{"formula": "gaseous Co(CO)2(NO)(thf)⁺", "case": "doublet, cation of: dicarbonyl(nitrosyl)(tetrahydrofuran)cobalt", "xc": "ωB97X-D3(BJ)", "min. Co-C distance (centre to ligand) [Å]": 1.943, "largest Co–C separation between centre and ligand [Å]": 1.973, "Co–N distance [Å]": 1.810, "Co–O distance (center to ligand) [Å]": 1.991, "∠C–Co–C [deg]": 99, "minimum C-Co-N angle [deg]": 101}
{"formula": "gaseous Co(CF3)(CO)3⁺", "case": "doublet, cation of: tricarbonyl(trifluoromethyl)cobalt", "xc": "ωB97X-D3(BJ)", "min. Co-C distance (centre to ligand) [Å]": 1.908, "largest Co–C separation between centre and ligand [Å]": 1.982, "smallest angle between two Co–C bonds at the same Co atom [deg]": 84, "θ_max(C–Co–C) [deg]": 178}
{"formula": "gaseous Co(vtms)(CO)(NO)", "case": "name: carbonyl(nitrosyl)(vinyltrimethylsilane)cobalt", "xc": "ωB97X-D3(BJ)", "min. Co-C distance (centre to ligand) [Å]": 1.822, "largest Co–C separation between centre and ligand [Å]": 2.084, "Co–N distance [Å]": 1.687, "C–Co–N angle [deg]": 115, "C-Co-vtms angle [degrees]": 114, "N-Co-vtms angle [degrees]": 131}